{"formula": "O on N's site with added H near the interface of Si3N4 on the polar faces of GaN", "case": "distance from interface 1 1.4 Å, within GaN, (0001) Ga-face in contact with Si3N4", "xc": "HSE06 hybrid DFT", "remark": "one site in one model; its depth differs with its charge; not checked against measurements", "passivation reaction energy relative to H2 molecules, with the Fermi level at GaN midgap (negative if exothermic) [eV]": -0.56}